Calculations on a Si channel with an a-Pr0.6Ga0.4O1.5 dielectric with r2SCAN with hybrid band edges (remark: a learned potential made the glass; this method failed its lab check; 4f levels left out) yield an electron barrier height of 1.51 eV and a hole barrier height of 2.455 eV.
Calculations on a Ti3Ga contact on diamond(111) with DFT-r2SCAN yield an interfacial energy γ of 2.19 J/m^2.
With DFT-r2SCAN, we obtain for a Sr5Ge3 contact on Ge(100) an interfacial energy γ of 0.03 J/m^2.
Calculations on a Zr3Ta electrode on a-SiO2 with DFT-r2SCAN (remark: a learned potential made the glass) yield an effective metal work function of 3.594 eV, a vacuum work function of the separated metal slab of 3.353 eV and a work of separation W_sep without relaxation of 2.710 J/m^2.
Calculations on the PdCoO2(0001)/AgTaF6(102) interface with r2SCAN+rVV10 with HSE06 band edges (remark: this method failed a lab check: a barrier's change between two metals on one substrate) yield an n-type Schottky barrier of 2.78 eV and a p-type Schottky barrier of 2.42 eV.
With r2SCAN with hybrid band edges, we obtain for a 4H-SiC channel with an a-Sn0.6Hf0.4O2 dielectric (remark: a learned potential made the glass; this method failed a lab check: barrier for electrons) an electron barrier height of -1.071 eV.
Calculations on the Ni3Sn4(100)/BaCO3(001) interface with r2SCAN+rVV10 with HSE06 band edges (remark: this method failed a lab check: a barrier's change between two metals on one substrate) yield an n-type Schottky barrier of 2.45 eV and a p-type Schottky barrier of 3.82 eV.
With r2SCAN+rVV10, we obtain for TaAs2(10-1) grown on TaN(11-20) (P-6m2) a work of separation of 1.96 J/m^2, a minimum interfacial distance of 2.03 angstrom and a Φ(film) − Φ(substrate) of 0.32 eV.